Calculated properties

reaction Mo((CH3)3CN)2Cl2(g) + 2/3 BH3(g) → Mo(s) + 2 CH3C(CH2)CH3(g) + 2/3 BCl3(g) + 2 H2(g) + N2(g) | r2SCAN+rVV10//rev-vdW-DF2 (remark: this method missed its lab check, putting depositions too far uphill) | reaction energy from total electronic energies 1.56 eV | ΔG_rxn (200 °C, each gas at 1 bar) -1.61 eV | ΔG_rxn (300 °C, each gas at 1 bar) -2.17 eV | ΔG_rxn (400 °C, each gas at 1 bar) -2.73 eV
monoclinic HfO2 (space group P21/c), interstitial B, charge 0, spin 1/2, about C1 symmetry, nucleus: O with 3 Hf at 2.01 to 2.11 Å, 2.63 Å from the atom with the most spin | DD-PBE0 on HSE06 geometries (remark: this charge is never the stable one) | ¹⁷O isotropic hyperfine coupling constant -13.4 MHz | uniaxial hyperfine constant b of the oxygen-17 nucleus (A∥ = a + 2b) -3.16 MHz | ¹⁷O quadrupole coupling constant 0.81 MHz | net unpaired spin inside the atomic Voronoi polyhedron 0.025 electrons
low-density amorphous structure of InGaZnO4 at 5.53 grams per cubic centimetre, Zn atom (bonded to 4 O; 3.83 Å from the defect) at interstitial H (charge -1; as a hydroxyl; nearest metals Ga at 2.4 Å, Zn at 2.5 Å, In at 3.1 Å, Ga at 3.4 Å and Zn at 3.6 Å) | r2SCAN meta-GGA (remark: such values missed their lab check; a learned potential made the glass; metals trap two of the electrons, and in HSE06 such forms are almost never as stable as charge +1; includes a lasting rearrangement of the glass) | C_Q (e²qQ/h) of ⁶⁷Zn 16.6 MHz | EFG tensor asymmetry 0.41
stepped (000-1) surface of 4H-SiC (bilayer step height), all other surface sites capped by H, reaction SiH2Cl2(g) → SiH2Cl* + Cl* (dissociative adsorption; SiH2Cl goes to the C atom and Cl to the Si atom) at an atom of a step's edge and a top atom bonded to it (bare Si and bare C), 2.62 nm² surface cell | ωB97M-V//r2SCAN+rVV10 (remark: not checked against measurements) | adsorption energy before reaction, E(adsorbed) − E(separated) -0.56 eV | energy of the product relative to the separated reactants -3.58 eV
the gas-phase ion-pair formation e⁻ + RuH2F2 → RuHF2⁺ + H⁻ + e⁻ | r2SCAN-D4//ωB97X-D3(BJ) (remark: not checked against measurements) | thermochemical threshold at 0 K 12.16 eV
clean Si-Co-Si trilayer-terminated CoSi2(111), N atom (bonded to H and 2 C, and to Si of the surface) of intact adsorbed HNEt2, coverage 0.91 × 10¹⁴ cm⁻² | r2SCAN on r2SCAN+rVV10 geometries | ground-state QTAIM charge of N -1.32 e | Bader charge on N in the core-hole state, including the charge of the hole -1.28 e | change in adsorbate Bader electron population from the ground state to the core-hole state (overestimates electron transfer) 0.32
unimolecular decomposition of the free ReI2 cation to I + ReI⁺ | ωB97M-V//ωB97X-D3(BJ) (remark: not checked against measurements) | 0 K dissociation energy 2.35 eV
vanadium aluminum carbide (space group P6_3/mmc), interstitial H diffusion, tunnelling ignored, direction of most rapid transport, along the (001) planes | RPBE + harmonic transition-state theory on rescaled r2SCAN geometries and vibrations (remark: not checked against measurements) | log₁₀ D (D in m²/s) at 100 °C -11.9 | log₁₀ D (D in m²/s) at 400 °C -9.4 | log₁₀ D (D in m²/s) at 800 °C -8.3 | apparent activation energy of the diffusion coefficient at 400 °C 0.41 eV | common logarithm of the diffusion frequency factor D₀ in m²/s at 400 °C -6.3